First-principles data

We ran rev-vdW-DF2 on an ordered monolayer of the thiol C2H6S (R-SH → RS* + ½ H2, R = ethyl) on clean Cu(100) single-crystal surface (grafting density 5.26 molecules/nm², 2 per simulation cell) (remark: this kind of calculation missed its lab check; without the metal adatoms that real thiolates bind) and found that its adlayer thickness from the outermost atom of the uncoated surface to that of the adsorbates, disregarding hydrogen is 3.5 Å. When an ordered monolayer of the thiol C11H24OS (R-SH → RS* + H*, R = 11-hydroxyundecyl, H* on a surface anion) on adsorbate-free monoclinic HfO₂(-111) surface (grafting density 2.29 molecules/nm², 1 per simulation cell) is calculated with rev-vdW-DF2 (remark: this kind of calculation missed its lab check), the adlayer thickness from the outermost atom of the uncoated surface to that of the adsorbates, disregarding hydrogen is 7.0 Å. We ran rev-vdW-DF2 on an ordered monolayer of the aminosilane C10H17NSi (O-H* + R-SiMe2(NMe2) → O-SiMe2R* + HNMe2, R = phenyl) on hydroxylated α-Al2O3(0001), with 15.3 bridging OH per nm² (2.56 molecules per nm², 2 per cell) (remark: this kind of calculation missed its lab check) and found that its adlayer thickness from the outermost atom of the uncoated surface to that of the adsorbates, disregarding hydrogen is 5.3 Å. We ran rev-vdW-DF2 on an ordered monolayer of the sulfonic acid C6H6O3S (R-SO3H → RSO3* + H*, R = phenyl, H* on a surface anion) on bare anatase TiO₂(101) slab (grafting density 5.17 molecules/nm², 2 per simulation cell) (remark: this kind of calculation missed its lab check) and found that its adlayer thickness from the outermost atom of the uncoated surface to that of the adsorbates, disregarding hydrogen is 6.5 Å. We ran rev-vdW-DF2 on an ordered monolayer of the thiol C2H6S (R-SH → RS* + H*, R = ethyl, H* on a surface anion) on bare monoclinic ZrO2(-111) (2.25 molecules per nm², 1 per cell) (remark: this kind of calculation missed its lab check) and found that its adlayer thickness from the outermost atom of the uncoated surface to that of the adsorbates, disregarding hydrogen is 2.4 Å. We ran rev-vdW-DF2 on an ordered monolayer of the phosphonic acid C12H27O3P (R-PO(OH)2 → RPO3H* + ½ H2, R = dodecyl) on bare Au(111) (3.92 molecules per nm², 2 per cell) (remark: this kind of calculation missed its lab check; without the herringbone reconstruction) and found that its adlayer thickness from the outermost atom of the uncoated surface to that of the adsorbates, disregarding hydrogen is 13.9 Å.